Compound	Case	Method	Remark	Result
6-cation-layer unsupported (112) slab of anatase TiO2 (space group I41/amd)	with 1 HCl taken up on each face per 29 Å² cell	one-shot HSE06 on r2SCAN+rVV10 orbitals and geometries	not checked against measurements; sensitive to the arrangement of H; the k-mesh can miss a band edge	ionisation energy (mean of both faces) 9.21 eV
freestanding (111)-oriented ZrO2 thin film 5 cation layers thick, cut from the ferroelectric orthorhombic Pca2_1 phase	polar axis c, with 3 NH3 taken up on each face per 46 Å² cell	r2SCAN+rVV10	the same calculation in HSE06 missed its lab check; sensitive to the arrangement of H; the k-mesh can miss a band edge	ionisation energy (from the bulk band edge, polarization's positive face) 3.97 eV; ionisation energy (from the bulk band edge, polarization's negative face) 5.28 eV
vacuum-separated Hf0.5Zr0.5O2 (001) slab containing 6 cation layers and constructed from the monoclinic structure (space group P21/c)	Hf and Zr in alternate planes, with 4 H2O taken up on each face per 27 Å² cell	r2SCAN+rVV10	the same calculation in HSE06 missed its lab check; some molecules are loosely bound and turn easily; sensitive to the arrangement of H; the k-mesh can miss a band edge	ionisation energy (from the bulk band edge, face with the higher vacuum level) 6.76 eV; ionisation energy (from the bulk band edge, face with the lower vacuum level) 5.33 eV
freestanding (010)-oriented HfO2 thin film 6 cation layers thick, cut from the ferroelectric orthorhombic Pca2_1 phase	polar axis c, with 2 H2O taken up on each face per 26 Å² cell	HSE06 on r2SCAN+rVV10 geometries	this method missed its lab check; sensitive to the arrangement of H; the k-mesh can miss a band edge	ionisation energy (from the bulk band edge, mean of both faces) 8.05 eV